Computed values

When AgHfVO₅ (C2/c, No. 15) is calculated with DFT (r2SCAN), the average Bader charge of Ag is 0.72 e, the average Bader charge of Hf is 2.77 e, the average Bader charge of V is 2.29 e and the average Bader charge of O is -1.16 e. When LaPt₂Ge₃ (I4/mmm, No. 139) is calculated with DFT (r2SCAN), the lanthanum 5d occupation number per atom is 2.2, the barycentre of the filled part of the La 5d band referenced to the Fermi energy is -2.79 eV, the lanthanum 4f occupation number per atom is 0.2, the barycentre of the filled part of the La 4f band referenced to the Fermi energy is -2.16 eV, the platinum 5d occupation number per atom is 8.9 and the barycentre of the filled part of the Pt 5d band referenced to the Fermi energy is -3.91 eV.